First-principles data

Task: estimate the HSEsol result for matlockite-type BaFCl (space group P4/nmm).
Answer: calculated smallest direct gap 6.668 eV

Q: What does HSE give for KBe4As3 (space group No. 123)?
A: The calculated band gap is 1.02 eV.

Q: What does PET-OMat-S (machine-learned potential) give for InGa3Sb3As (space group R3m) (-3% uniaxial strain along [11-20])?
A: The volume is 29.4 Å³ per atom.

Task: estimate the HSE06+D3 result for C6H6Ga2F2O4 (space group No. 2).
Answer: density 2.456 g/cm³, mean distance to the nearest neighbour 1.209 Å, lattice constant a 5.032 Å, lattice constant b 5.132 Å, lattice constant c 8.705 Å and mean distance from the Ga site to its 2 nearest neighbours 1.862 Å

Task: estimate the HSE06@PBE result for Y3AlO6 (space group No. 146) (at a pressure of 3 GPa).
Answer: calculated smallest direct gap 6.505 eV

Q: What does r2SCAN+rVV10 give for HfPt2S6 (space group No. 12)?
A: The density is 6.970 g/cm³, the mean distance to the nearest neighbour is 2.411 Å, the lattice constant a is 13.16 Å, the lattice constant b is 3.573 Å, the lattice constant c is 7.982 Å and the β of the conventional cell is 105.0 °.

Task: estimate the r²SCAN result for LiAuCl2 (space group No. 166).
Answer: calculated smallest direct gap 3.590 eV

Q: What does PBEsol+DMFT give for RbTiBr3 (space group No. 194) (biaxial ε∥ = -2.4%, (11-20) plane)?
A: The largest lasting moment of a d shell in the paramagnet is 1.322 μB, the largest instantaneous moment of a d shell is 1.823 μB and the mass enhancement of the quasiparticles is 3.422.

Task: estimate the DFT-LDA result for Cr3AlB4 (space group No. 47).
Answer: density of states within about 0.2 eV of the Fermi level 0.486 states/eV per atom

Task: estimate the DFT-LDA result for C26H18Se2 (space group No. 2) (at a pressure of 1 GPa) (remark: doubtful).
Answer: mean electron mass 7.50 electron masses

Task: estimate the rev-vdW-DF2 result for V3Se2Te4 (space group P3m1) (on the lattice of Mo3Se2Te4).
Answer: density of states within about 0.2 eV of the Fermi level 0.648 states/eV per atom, spin polarisation near the Fermi level -9.99 % and largest spin moment on one atom 0.915 μB

Task: estimate the HSE result for Fe2Mn (space group No. 12) (+3% uniaxial strain parallel to [010]).
Answer: net moment 0.00 μB per atom